Simulation summary

Within LDA, trigonal YBiIn2O6 in P-3m1, No. 164 (m/n superlattice, m = 1, n = 1) is found to have a hole effective mass (harmonic mean over directions) of 1.671 m₀. Within MGGAC, trigonal Y2H2ClI3 in P3m1, No. 156 is found to have a hole effective mass (harmonic mean over directions) of 1.202 m₀. trigonal CsAlBiH in P3m1, No. 156 was studied in LDA, where its hole effective mass (harmonic mean over directions) equals 0.130 m₀, its Hill-averaged shear modulus GH equals 17.57 GPa, its Young's modulus (Voigt–Reuss–Hill average) equals 43.79 GPa, its C11 equals 67.26 GPa, its C12 equals 19.73 GPa and its C13 equals 15.53 GPa. Within PBEsol, K2Au4AsP in I-4 (1 + 1 superlattice) is found to have a hole effective mass (harmonic mean over directions) of 0.175 m₀. Within r²SCAN, orthorhombic Pb3SnSe2S2 in Pmm2, No. 25 (m/n superlattice, m = 1, n = 1) (remark: doubtful) is found to have a hole effective mass (harmonic mean over directions) of 0.152 m₀. hexagonal Cs2MnCdBr6 in P-6m2, No. 187 (m/n superlattice, m = 2, n = 2) was studied in r²SCAN (remark: not the ground state; doubtful), where its hole effective mass (harmonic mean over directions) equals 1.704 m₀. Within PBEsol, TiGeO4 in I41/amd (remark: doubtful) is found to have a hole effective mass (harmonic mean over directions) of 1.406 m₀. Within TASK, cubic NaSrSb in F-43m, No. 216 (remark: doubtful) is found to have a hole effective mass (harmonic mean over directions) of 3.461 m₀. Within r²SCAN, monoclinic IrSnS in P2_1/c, No. 14 is found to have a hole effective mass (harmonic mean over directions) of 0.395 m₀. Within r²SCAN, La2C2N4BrCl in P-1 (2 + 2 superlattice) (remark: doubtful) is found to have a hole effective mass (harmonic mean over directions) of 5.450 m₀. RbZnP in P63/mmc was studied in PBEsol, where its hole effective mass (harmonic mean over directions) equals 0.178 m₀, its Hill-averaged shear modulus GH equals 27.54 GPa, its Young's modulus (Voigt–Reuss–Hill average) equals 67.09 GPa, its C11 equals 111.5 GPa, its C12 equals 31.43 GPa and its C13 equals 10.40 GPa. Within LAK, cubic Cs2SnGeI6 in Fm-3m, No. 225 (m/n superlattice, m = 1, n = 1) (remark: doubtful: the gap is so narrow that the bands may be inverted) is found to have a hole effective mass (harmonic mean over directions) of 0.024 m₀.